Computed values

HfTaSe (P4/nmm), spin-orbit: if heavy; the bands' velocities (r2SCAN, with PBEsol's spin-orbit correction); plasma energy in r2SCAN, with any correction for spin-orbit coupling 3.27 eV
RbPt4Sn12 (Im-3); the bands' velocities (r2SCAN, with PBEsol's spin-orbit correction); plasma energy in r2SCAN, with any correction for spin-orbit coupling 2.66 eV
HfTa4Re5 (P4/mmm); the bands' velocities (r2SCAN, with PBEsol's spin-orbit correction); plasma energy in r2SCAN, with any correction for spin-orbit coupling 4.39 eV
NaIrO3 (Cmcm); the bands' velocities (r2SCAN, with PBEsol's spin-orbit correction); plasma energy in r2SCAN, with any correction for spin-orbit coupling 2.30 eV